{"compound": "RhSi", "space_group": "No. 62", "system": "one extra P atom, kick-out configuration on an Si site", "method": "r²SCAN", "remark": "not checked against measurements; a lower pair with a displaced host atom isn't counted; may not be converged with the cell's size; may depend on the cell's size; probably only metastable against splitting into two defects", "E_f − E_f,min for P sites, Rh-rich limit bounded by zero native defect formation energy [eV]": 4.66, "E_f − E_f,min for P sites, Si-rich limit bounded by zero native defect formation energy [eV]": 1.56, "formation energy relative to the most stable P site, at the midpoint of the chemical potential range [eV]": 3.11}